First-principles data

According to hybrid DFT (HSE06), a C vacancy near the interface of SiO2 on 4H-SiC(1-100) (5.6 Å into the 4H-SiC from interface 1, at a site bonded to 4 Si) (remark: one site in one model; this method missed its lab check) has a +2/+1 trap level above the valence band edge of 4H-SiC of 1.48 eV, a +2/+1 ionization level below the CBM of 4H-SiC of 1.66 eV, an ε(+2/+1) − E_VBM, a-SiO₂ of 3.64 eV, a trap depth below the conduction band of amorphous SiO₂, +2/+1 transition of 3.84 eV, a +1/0 trap level above the valence band edge of 4H-SiC of 1.67 eV and a +1/0 ionization level below the CBM of 4H-SiC of 1.46 eV.